Computed values

According to DFT-r2SCAN, intermetallic MnZn₁₅ [P6̄m2] has a maximum on-site magnetic moment of 3.57 μ_B, a J_s of 0.18 T, an absolute spin polarisation at the Fermi level of 23 % and a lowest energy among non-FM spin configurations, referenced to FM of 71 meV per magnetic atom.
According to r²SCAN+U, LaNiB₃O₇ [Cmme] has a maximum on-site magnetic moment of 1.68 μ_B, a J_s of 0.00 T and a lowest energy among non-FM spin configurations, referenced to FM of -5 meV per magnetic atom.
According to DFT-r2SCAN, intermetallic Co₅Ga₃ [Cmmm] has a maximum on-site magnetic moment of 2.21 μ_B, a J_s of 0.76 T, an absolute spin polarisation at the Fermi level of 43 % and a lowest energy among non-FM spin configurations, referenced to FM of 39 meV per magnetic atom.
According to r²SCAN+rVV10, Rb2KGdI6 [C2] (remark: the magnetic order is undecided) has a maximum on-site magnetic moment of 7.00 μ_B, a J_s of 0.17 T and a lowest energy among non-FM spin configurations, referenced to FM of 0.0 meV per magnetic atom.